DFT results

At the scalar-relativistic PBE0 level, a pair of neutral He and Sn atoms in vacuum (lowest state found, referenced to the free atoms) (remark: not checked against measurements) shows a pair potential V(r) at r = 0.1 Å of 6728.7 eV, a pair potential V(r) at r = 0.125 Å of 4644.6 eV, a pair potential V(r) at r = 0.15 Å of 3382.9 eV, a pair potential V(r) at r = 0.2 Å of 2013.4 eV, a pair potential V(r) at r = 0.25 Å of 1305.5 eV and a pair potential V(r) at r = 0.3 Å of 877.0 eV.

At the r2SCAN+rVV10 level, the band of the symmetric C-H stretch of CH3 bonded to Si (the higher in wavenumber of 2 such; one mode per cell) at the reacting site after the step O-H* + SiMe2(NMe2)2 → O-SiMe2(NMe2)* + HNMe2 on hydroxylated monoclinic HfO2(-111), with 2.3 terminal OH and 2.3 bridging OH per nm² (1.3 nm² cell) (remark: the product may have lower forms) shows an average interatomic distance in the bonds that stretch of 1.094 Å and an interatomic force constant along the bond axis, from the Cartesian Hessian of 30.0 eV/Å².

According to rev-vdW-DF2, one oxygen atom incorporated on the tantalum sublattice of Al3Ta at 4.0 Å below the aluminum-terminated (110) face (O shifts off the site during geometry optimization) has a signed vertical distance of O above the clean slab's top atoms of -3.93 Å, a displacement Δr of O from its nominal lattice site of 1.55 Å, an O–Al nearest-neighbour distance of 1.97 Å, a Bader charge of the oxygen atom of -1.82 e and a maximum atomic displacement d_max in the host of 0.12 Å.

At the LAK on r2SCAN geometries level, a Ga atom (bonded to 4 O; 3.83 Å from the defect) at an O vacancy holding one H (charge -1; as H on metal; the missing O was bonded to 2 Ga and 1 Zn; nearest metals Ga at 1.2 Å, Ga at 1.8 Å, Zn at 2.5 Å, Ga at 3.3 Å and Ga at 3.3 Å) in a-Ga-Zn-O (cation ratio Ga:Zn = 5:1) (remark: such values missed their lab check; a learned potential made the glass; metals trap two of the electrons, and in HSE06 such forms are almost never as stable as charge +1) shows a nuclear quadrupole coupling constant C_Q of ⁷¹Ga of 16.5 MHz.

According to PBEsol, Ni2B (space group I4/mcm) (remark: not checked against measurements) has a total Fermi surface area, summed over both spins of 39.7 Å⁻², a mean Fermi velocity vF of 3.91 ×10⁵ m/s and a N(EF) of 0.595 states/(eV atom).

At the ωB97M-V//ωB97X-D3(BJ) level, the NCO⁻ + Al(NCO) fragmentation channel of gas-phase Al(NCO)2⁻ (remark: not checked against measurements) shows a fragmentation energy at 0 K of 2.00 eV.

According to ωB97M-V//ωB97X-D3(BJ), gaseous IrCl2I has a ground-state spin degeneracy 2S+1 of 3.

According to r2SCAN+rVV10, a neutral P atom on Si's site in H-passivated Si(111) (in-plane supercell area 1.15 nm²) has an avg. P-host bond length (top atomic layer) of 2.33 Å, a ⟨d(P–host)⟩ for P in atomic layer 2 of 2.32 Å, an average bond length between P in the third atomic layer and its host neighbors of 2.33 Å, a mean length of the P atom's bonds to the host (in the fourth atomic layer) of 2.34 Å, a mean length of the P atom's bonds to the host (in the eighth atomic layer) of 2.34 Å and a mean length of the P atom's bonds to the host (in the top atomic layer, without that site's H) of 2.31 Å.

According to r2SCAN, an O atom (bonded to 1 In and 2 Zn; 3.49 Å from the defect) at an O vacancy (charge 0; the missing O was bonded to 4 In; nearest metals In at 1.9 Å, In at 2.0 Å, In at 2.6 Å, In at 2.6 Å and In at 3.6 Å) in non-crystalline In–Ga–Zn oxide with [In]:[Ga]:[Zn] = 3:1:1 (remark: such values missed their lab check; a learned potential made the glass) has a ¹⁷O quadrupole coupling C_Q (eQV_zz/h) of 2.46 MHz and a η (EFG) of 0.04.

According to r2SCAN with HSE06 band edges, In_Ga in GaP (atoms exchanged with reservoirs of the pure elements) (remark: not checked against measurements) has a formation energy with the Fermi level at midgap of 0.53 eV and a ground-state defect charge for EF − EV = Eg/2 of 0.00 e.

At the optB88-vdW//rev-vdW-DF2 level, Al(CH3)3Cl adsorbed on Al/Ir-terminated IrAl(110) (remark: the same calculation in rev-vdW-DF2 missed its lab check) shows a formation energy (reference phases: Al(s), CH4(g), HCl(g), H2(g)) of -0.51 eV.

According to transition-state theory on optB88-vdW//r2SCAN+rVV10, the reaction [C4H9O3P]H* + MoCl5 → [C4H9O3P]MoCl4* + HCl at a full inhibitor layer of butylphosphonic acid (bound by BuPO3H2 + H* → PC4H10O3* + H2; 5.1 per nm²), less one molecule per cell, on Si(100)-2×1:H, with a single H on every dimer atom (A = 1.18 nm², P = 10 Pa) (remark: not checked against measurements; from a constrained structure, not a true saddle; the true top may be higher; with estimated vibrations) has an Arrhenius Ea of the reaction from the adsorbed state at 400 °C of 0.75 eV, a log10[k(400 °C)/s⁻¹] for the adsorbed precursor state reacting of 7.1 and a base-10 logarithm of the reactive sticking coefficient, 400 °C of -4.0.

According to r2SCAN+rVV10, the reaction Ge-O + HF → Ge-F + H-O of one molecule with one Ge-O bond in GeO2 (amorphous) (at one 1.77 Å bond picked for a low product, with the attacked Ge bonded to 4 O, and the leaving O to 2 Ge at an angle of 114° to the bond, at the transition state) (remark: a learned potential made the glass) has an atoms-in-molecules (AIM) charge on the Ge undergoing attack of 2.54 e, a Bader charge on the leaving O atom of -1.22 e, a q_Bader(F of the molecule) of -0.74 e and a Bader charge q(H) of the transferred atom of 0.69 e.

According to DD-r2SCAN, In on Ge's site in diamond-cubic Ge (space group Fd-3m) (in its lowest form at each charge) has a principal value of the isotropic elastic dipole tensor, P, for q = -1 and EF = E_VBM (positive = expansive) of 5.2 eV.

According to r2SCAN on r2SCAN+rVV10 geometries, a Zr atom (bonded to 4 Cl, and to Ru of the surface) of intact adsorbed ZrCl4 on bare RuAl(110) (coverage 1.00 per nm²) has a net Bader charge of the zirconium atom in the ground state of 1.90 e, a Q_Bader of Zr (final state, incl. core-hole charge) of 1.61 e and a core-hole-induced increase in the adsorbate's Bader electron count (overestimates CT) of 1.12.

According to r2SCAN+rVV10, N on Te's site beside a vacancy of Te in the same plane in free-standing monolayer 2H-MoTe2 (remark: such values missed their lab check) has a (+1/0) donor level above the valence band of -0.18 eV, a (+1/0) donor level below the conduction band of 1.36 eV, a CTL (+1/0) w.r.t. vacuum of -5.26 eV, a (0/-1) acceptor level above the valence band of 0.52 eV, a (0/-1) acceptor level below the conduction band of 0.65 eV and a CTL (0/-1) w.r.t. vacuum of -4.55 eV.